[r²SCAN shifted to the HSE06 gap] Sr2PtZrO6 (Fm-3m, No. 225): n(0) = 2.13, optical dielectric constant = 4.56, 589 nm refractive index = 2.19, Vd = 30, direct absorption edge (α = 1 μm⁻¹) = 4.21 eV, computed absorption onset relative to the band gap = 0.63 eV
[r²SCAN+rVV10 shifted to the HSE06 gap] AgSeCl4 (C2/c, No. 15): n(0) = 2.95, optical dielectric constant = 8.73, Δn(λ → ∞) = 1.145, refractive-index anisotropy at 589 nm = 1.688, direct absorption edge (α = 1 μm⁻¹) = 1.24 eV, computed absorption onset relative to the band gap = 0.29 eV
[r²SCAN+rVV10 shifted to the HSE06 gap] mercuric sulfide (Pmmn, No. 59): n(0) = 2.95, optical dielectric constant = 8.71, 589 nm refractive index = 3.14, Δn(λ → ∞) = 0.351, refractive-index anisotropy at 589 nm = 0.201, direct absorption edge (α = 1 μm⁻¹) = 0.93 eV; vs experimental value: HgS (cinnabar, P3121): size of the birefringence = 0.351 (single crystal, at 589 nm); HgS (phase not stated): refractive index = 2.85 (optical region); HgS (β, cubic, F-43m): electronic permittivity = 11.3
[r²SCAN+rVV10 shifted to the HSE06 gap] CaUBr6 (C2/c): n(0) = 1.79, optical dielectric constant = 3.22, 589 nm refractive index = 1.83, Δn(λ → ∞) = 0.025, refractive-index anisotropy at 589 nm = 0.028, Vd = 29
[r²SCAN+rVV10 shifted to the HSE06 gap] C14H18O8 (P2_1, No. 4): n(0) = 1.59, optical dielectric constant = 2.53, 589 nm refractive index = 1.61, Δn(λ → ∞) = 0.064, refractive-index anisotropy at 589 nm = 0.072, Vd = 54
[r²SCAN shifted to the HSE06 gap] SrCaN2 (C2/m): n(0) = 2.48, optical dielectric constant = 6.16, 589 nm refractive index = 1.97, Δn(λ → ∞) = 0.245, refractive-index anisotropy at 589 nm = 1.146, direct absorption edge (α = 1 μm⁻¹) = 1.36 eV
[r²SCAN shifted to the HSE06 gap] BaRhSbO6 (P312): n(0) = 2.30, optical dielectric constant = 5.31, 589 nm refractive index = 1.86, Δn(λ → ∞) = 0.270, refractive-index anisotropy at 589 nm = 0.747, direct absorption edge (α = 1 μm⁻¹) = 1.73 eV
[r²SCAN+rVV10 shifted to the HSE06 gap] Na3Li2I3Br2 (I4/mmm, No. 139): n(0) = 1.80, optical dielectric constant = 3.22, 589 nm refractive index = 1.84, Δn(λ → ∞) = 0.010, refractive-index anisotropy at 589 nm = 0.009, Vd = 27
[r²SCAN+rVV10 shifted to the HSE06 gap] C6H4Br2ClN (P2_1/c, No. 14): n(0) = 1.88, optical dielectric constant = 3.54, 589 nm refractive index = 1.94, Δn(λ → ∞) = 0.356, refractive-index anisotropy at 589 nm = 0.402, Vd = 21
[r²SCAN shifted to the HSE06 gap] CaAg(SO4)2 (P-1, No. 2): n(0) = 1.89, optical dielectric constant = 3.59, 589 nm refractive index = 2.53, Δn(λ → ∞) = 0.461, refractive-index anisotropy at 589 nm = 1.727, direct absorption edge (α = 1 μm⁻¹) = 2.21 eV
[r²SCAN+rVV10 shifted to the HSE06 gap] C2H6N10 (P-1, No. 2): n(0) = 1.69, optical dielectric constant = 2.85, 589 nm refractive index = 1.71, Δn(λ → ∞) = 0.346, refractive-index anisotropy at 589 nm = 0.365, Vd = 44
[r²SCAN+rVV10 shifted to the HSE06 gap] CsRbGa2Br8 (R-3): n(0) = 1.75, optical dielectric constant = 3.05, 589 nm refractive index = 1.78, Δn(λ → ∞) = 0.006, refractive-index anisotropy at 589 nm = 0.008, Vd = 32